compound; symmetry; case; functional; remark; result
F₂MnS₆; C2/m, no. 12; free-standing 2D crystal, 1 layer; SOGGA; not the ground state; E_vac − E_VBM 4.7 eV
Ca₃MgO₁₂Ti₄; Pm, no. 6; -; r²SCAN; -; formation energy -3.4 eV/atom
Mg₄Y₅Zn; P4/mmm, no. 123; -; HSE; -; mean density of states in a window of roughly ±0.2 eV centred on EF 0.855 states/eV per atom
Ga₆Sr; P4/mmm, no. 123; neutral B at an interstitial site, 28-atom cell; r²SCAN; -; mean density of states in a window of roughly ±0.4 eV centred on EF 0.289 states/eV per atom